Simulation summary

Within r2SCAN-D4//ωB97X-D3(BJ), the gas-phase dissociative electron attachment e⁻ + GeMe3(OSiH3) → GeMe3 + SiH3O⁻ (remark: not checked against measurements) is found to have a thermochemical threshold at 0 K of 1.50 eV.
Within CCSD(T)//ωB97X-D3(BJ), Cl⁻ production by DEA to gas-phase SiHCl₂ with SiHCl as the neutral fragment (remark: not checked against measurements) is found to have a thermochemical threshold at 0 K of -0.24 eV.
the appearance of H⁺ from gaseous CHF₂ under electron impact (co-products: CF₂ + 2 e⁻) was studied in ωB97M-V//ωB97X-D3(BJ) (remark: not checked against measurements), where its thermochemical threshold at 0 K equals 16.07 eV.
Within r2SCAN-D4//ωB97X-D3(BJ), the gas-phase dissociative ionization e⁻ + SnF(NH2) → SnF⁺ + NH2 + 2 e⁻ (remark: not checked against measurements) is found to have a thermochemical threshold at 0 K of 10.58 eV.